[r2SCAN+SOC] monoclinic Mg₄AgAu₅InHg in P2/m (remark: doubtful: it includes the strain energy of another functional's geometry): energy of mixing from Mg4Ag6InHg and Mg4Au6InHg in the P2/m structure = -17.76 meV/atom